DFT results

## MgAl2Se4 in P-42m, no. 111, P-42m order
B1WC results
calculated band-gap energy: 3.01 eV

## CuInSbTe4 in Imma, no. 74
r2SCAN results
calculated band-gap energy: 0.00 eV

## Li2PbF6 in R3
HSE06 results
calculated band-gap energy: 5.62 eV

## ZrV3Rh12 in Im-3m, no. 229
PBEsol results
calculated band-gap energy: 0.00 eV

## Cs2Lu2Bi2S in I4/mmm, no. 139, +2.4% uniaxial strain along [100]
r2SCAN results
calculated band-gap energy: 0.00 eV

## C2HgN2 in I-42d, no. 122, +1.5% shear strain between [110] and [001]
HSE06+D3 results
calculated band-gap energy: 6.26 eV

## 4H-germanium, +3% shear strain between [11-20] and [1-100]
HSE06 results
calculated band-gap energy: 0.39 eV

## 27H-silicon carbide in P3m1, no. 156, +0.5% uniaxial strain along [11-20]
DD-RSH-CAM results
calculated band-gap energy: 3.00 eV
expt.: unstrained SiC (phase not stated): band gap 2.3 eV (298 K, one of two polymorphs)

## Sc2TiPd in P4/mmm
MS0 results
calculated band-gap energy: 0.00 eV

## CaAl2As2 in R-3m, no. 166
PBEsol results
remark: doubtful: the gap is so narrow that the bands may be crossed or inverted
calculated band-gap energy: 0.11 eV

## SrZn6 in P4/mmm, no. 123
AM05 results
calculated band-gap energy: 0.00 eV

## Ba2AuO2Br in R-3m, no. 166
HSE06 results
calculated band-gap energy: 3.60 eV

## BiAs2InSe2Te4 in Pm
B3LYP results
remark: doubtful
calculated band-gap energy: 0.91 eV

## C10H10I2CdN6O2 in P-1, no. 2
GW (G0W0 from r2SCAN) results
calculated band-gap energy: 4.23 eV

## MgPb2ZnTe4 in R3m, on the lattice of MgCd2ZnTe4
PBEsol results
remark: doubtful: a control may not isolate what it is meant to, or may not be quite as described
calculated band-gap energy: 0.00 eV

## NbReS3Se in P3m1, no. 156
vdW-DF results
calculated band-gap energy: 0.00 eV